{"formula": "Tl2TeCl2Br4", "sg": "I4/m", "xc": "LDA", "energy of formation [eV per atom]": -0.9}
{"formula": "ZrAsSe", "sg": "Immm", "xc": "MACE-MPA-0 (machine-learned potential)", "energy of formation [eV per atom]": -1.1}
{"formula": "Ta3W4Mo", "sg": "Pmm2", "xc": "r2SCAN", "energy of formation [eV per atom]": 0.1}
{"formula": "NbSi2C3", "sg": "Imm2", "xc": "BEEF-vdW", "energy of formation [eV per atom]": 0.1}
{"formula": "RbNiH", "sg": "Cmcm", "xc": "r2SCAN", "energy of formation [eV per atom]": 0.1}
{"formula": "NbRh2Zn", "sg": "I4/mmm", "xc": "WC", "energy of formation [eV per atom]": -0.5}
{"formula": "Cd4S3Te", "sg": "R3m", "xc": "r2SCAN", "energy of formation [eV per atom]": -0.7}
{"formula": "Zr3Bi2", "sg": "R-3m", "xc": "PET-OMat-S (machine-learned potential)", "energy of formation [eV per atom]": -0.3}
{"formula": "Ti6MoW3Al2", "sg": "I4mm", "xc": "r2SCAN", "energy of formation [eV per atom]": -0.2}
{"formula": "Hf3TaCN3", "sg": "Pm-3m", "xc": "PBEsol", "energy of formation [eV per atom]": -1.6}
{"formula": "Ga6N2P2SbAs", "sg": "P1", "xc": "r²SCAN+SOC", "remark": "doubtful: it includes the strain energy of another functional's geometry", "energy of formation [eV per atom]": -0.3}
{"formula": "Rb2AgZrOF5", "sg": "I4mm", "xc": "PBEsol", "energy of formation [eV per atom]": -2.8}
{"formula": "ZrAs", "sg": "R3m", "xc": "r2SCAN", "energy of formation [eV per atom]": -1.3}
{"formula": "Cu2SnSSe2", "sg": "Cmc21", "xc": "r²SCAN+D3(BJ)-ATM", "energy of formation [eV per atom]": -0.4}
{"formula": "AuAsS", "sg": "Cm", "xc": "HSE06+D3(BJ)", "remark": "doubtful", "energy of formation [eV per atom]": 0.1}
{"formula": "CaSnSi2O7", "sg": "C2", "xc": "PBEsol", "energy of formation [eV per atom]": -2.7}